Simulation summary

| crystal | symmetry | method | shortest bond length from As to its first coordination sphere [Å] | d_max from As to its first coordination shell [Å] |
|---|---|---|---|---|
| ordered In0.75Ga0.25Sb0.25As0.75 | Pm, #6 | DFT-PBE | 2.538 | 2.749 |